First-principles data

N atom in an interstitial site at the Σ5 (310) symmetric tilt grain boundary with tilt axis [001] in fluorite NiSi₂, one impurity atom per 0.92 nm² / RPBE (remark: not checked against measurements) / energy of the solute at its most stable segregation site minus that at an interstitial site in bulk NiSi₂: -1.62 eV
interstitial F at the metastable form of the coincidence interface of Si-terminated NiSi2(111) with O-terminated α-quartz SiO2(0001), one impurity atom per 0.88 nm², near-coincidence match of 7:4 surface cells, in-plane rotation 19.1°, misfit accommodated by straining SiO₂ 2.4% and 2.4% / PBEsol (remark: not checked against measurements; an idealized interface, with no sites tried inside the SiO2; the partner has distorted; the clean interface may be only metastable) / energy of the solute at its most stable segregation site minus that at an interstitial site in bulk NiSi₂: -3.44 eV
interstitial C at the Si-terminated NiSi₂(111) ∥ Ta-terminated WC-prototype TaN(0001) coincidence interface, one impurity atom per 0.88 nm², near-coincidence match of 7:12 surface cells, in-plane rotation 10.9°, misfit accommodated by straining TaN -1% and -1% / PBEsol (remark: not checked against measurements; an idealized interface, with no sites tried inside the TaN) / energy of the solute at its most stable segregation site minus that at an interstitial site in bulk NiSi₂: -2.64 eV
interstitial H at the metastable form of the coincidence interface of Si-terminated NiSi2(111) with N-terminated TiN(111), one impurity atom per 0.88 nm², near-coincidence match of 7:12 surface cells, in-plane rotation 10.9°, misfit accommodated by straining TiN -2.8% and -2.8% / RPBE (remark: not checked against measurements; an idealized interface, with no sites tried inside the TiN; the clean interface may be only metastable) / energy of the solute at its most stable segregation site minus that at an interstitial site in bulk NiSi₂: -1.59 eV